According to r²SCAN+rVV10, the band of the Si-O stretch of OH bonded to Si (mixed with the motion of the slab's own bonds; the 3rd highest in wavenumber of 3 such; one mode per cell) at the reacting site after the step O-H* + HfCl4 → O-HfCl3* + HCl on amorphous SiO2 surface model (OH coverage = 4.1 nm⁻²) (1.5 nm² cell) (remark: such values missed their lab check in r2SCAN+rVV10; one small patch, and a learned potential made the glass; the product may have lower forms) has a wave number (harmonic) of 933 cm⁻¹ and a harmonic vibrational frequency upon H-to-D isotopic substitution of 916 cm⁻¹.